Simulation summary

Compound; Symmetry; System; Functional; Remark; Result
Rb4MoS4; P-43m, cubic; -; optB88-vdW; -; "hole mass (harmonic mean over directions) 2.075 m_e; largest spin moment on one atom 1.335 μB"
ordered AlP0.5Sb0.5; R3m, rhombohedral; +1.2% shear deformation between [1-100] and [11-20]; HSE06@PBE; -; theoretical band gap 0.91 eV
CaTaSbO6; F-43m, cubic; -; PBEsol; -; "lattice constant a 7.833 Å; density 6.064 g/cm³; mean distance to the nearest neighbour 2.048 Å"
B4PAs2Sb; R3m, rhombohedral; -; r²SCAN; doubtful: it includes the strain energy of another functional's geometry; formation energy 0.00 eV per atom
TaNbVN3; P3m1; -1% uniaxial strain along [1-100]; LDA; -; "density of states within about 0.2 eV of the Fermi level 0.120 states/eV per atom; energy relative to the unstrained cell 1.783 meV/atom; uniaxial stress, positive in tension -5.680 GPa"
Cs2AgSbI6; P4/mmm, tetragonal; -; MACE-MPA-0 (machine-learned potential); -; volume 45.8 Å³ per atom
In2Ga2SSe3; P3m1, trigonal; -; PBE+D3(BJ); -; lowest optical phonon at the zone centre (negative if imaginary) 18.37 cm⁻¹
LaBiAl2O6; P4/nbm, tetragonal; -; PBEsol; -; hole mass (harmonic mean over directions) 1.017 m_e
Hf2SnSiO8; I-4m2, tetragonal; under biaxial strain of +2% in the (001) plane, other dimensions fixed; PBE0@PBE; -; theoretical band gap 5.91 eV
CaHgBi; F-43m, cubic; keeping the CaAuBi lattice; PBEsol; -; "mean distance to the nearest neighbour 2.968 Å; mean distance from the Hg site to its 8 nearest neighbours 2.968 Å"
SrGa2HfO6; R32; -; PBEsol; -; "density 7.558 g/cm³; mean distance to the nearest neighbour 2.004 Å; lattice constant a 5.417 Å; lattice constant c 13.01 Å; mean distance from the Ga site to its 6 nearest neighbours 1.979 Å"
BiSbSeTe2; C2/m, monoclinic; +0.8% (100) biaxial strain; rev-vdW-DF2; -; "energy relative to the unstrained cell 0.766 meV/atom; mean in-plane stress, positive in tension 0.543 GPa"
NaAlSiO4; P6_3, hexagonal; -; LDA; -; theoretical band gap 3.89 eV
NbTiSi4; C2/m, monoclinic; under biaxial strain of +1.5% in the (001) plane, other dimensions fixed; r²SCAN; -; "mean distance to the nearest neighbour 2.509 Å; shortest distance from Si to its first shell of neighbours 2.363 Å; longest distance from Si to its first shell of neighbours 2.890 Å"
Hf2GeSiO8; I-4, tetragonal; -3% (110) biaxial strain; PBE; doubtful; energy relative to the unstrained cell 22.15 meV/atom
InGa3Al2P6; R3, rhombohedral; -; PBEsol; -; "lattice constant a 6.738 Å; lattice constant c 19.25 Å; density 3.712 g/cm³; mean distance to the nearest neighbour 2.372 Å; shortest distance from Ga to its first shell of neighbours 2.364 Å; longest distance from Ga to its first shell of neighbours 2.389 Å"
InGaSe2; R3m; -; PBE+D3(BJ); -; "lattice constant a 3.894 Å; lattice constant c 24.42 Å; density 5.320 g/cm³; mean distance to the nearest neighbour 2.570 Å"
Fe4Co3Pd; P4/mmm; -; PBE; doubtful: it includes the strain energy of another functional's geometry; formation energy -0.03 eV per atom
ZrCuSi2; P4/nmm; -2% biaxial strain in the (001) plane; AM05; -; "density of states within about 0.2 eV of the Fermi level 0.386 states/eV per atom; energy relative to the unstrained cell 9.991 meV/atom; mean in-plane stress, positive in tension -5.541 GPa"
TaNb3Si3Ge; Pm; -; PET-MAD-S 1.6 (machine-learned potential); -; bulk modulus 166 GPa
Pb2ZrTiO6; Pmm2, orthorhombic; -; PBE; -; "lattice constant a 4.034 Å; lattice constant b 7.987 Å; lattice constant c 4.452 Å; density 7.519 g/cm³; mean distance to the nearest neighbour 2.044 Å"
Au3PdSn4; P2/m; -; PBE; -; mean distance from the Pd site to its 8 nearest neighbours 2.816 Å
V2HfMoO8; Cmmm, orthorhombic; -; LDA; -; magnetic moment 0.32 μB per atom
SnMgO2; P4mm; at 8 GPa; r2SCAN+D3(BJ); -; volume 14.2 Å³ per atom
ZrV5CN5; P3m1, trigonal; -1% (0001) biaxial strain; r²SCAN; -; volume 9.0 Å³ per atom
RbI; Pm-3m, cubic; keeping the CsI lattice; MS2; -; elastic constant C44 1.45 GPa
Cu7GeSi; P3m1, trigonal; -; PBE; -; formation energy 0.01 eV per atom
In4Ga2P5As; Pm, monoclinic; -1% (100) biaxial strain; PBE; -; "energy relative to the unstrained cell 1.550 meV/atom; mean in-plane stress, positive in tension -0.970 GPa"
ordered Sn0.5Si0.5O2; Cmmm, orthorhombic; -; RPBE; -; volume 10.6 Å³ per atom
Ti7IrSi8; Pm, monoclinic; +0.5% (001) biaxial strain; PBEsol; -; volume 14.4 Å³ per atom
ordered Zr0.25Hf0.75Si; Cmc2_1, orthorhombic; ordered Cmc21 structure with 40% unlike-atom pairs; MACE-MPA-0 (machine-learned potential); -; volume 17.2 Å³ per atom
YAlPb; Cmcm; -; PBEsol; -; density of states within about 0.2 eV of the Fermi level 0.405 states/eV per atom